Computed values

| formula | space group | theory | average volume per atom [Å3/atom] |
|---|---|---|---|
| CsAcS2 | R3m | PET-MAD-S 1.6 (machine-learned potential) | 34.7 |
| RbHg2AlTe4 | I222 | DFT-HSE06 | 38.9 |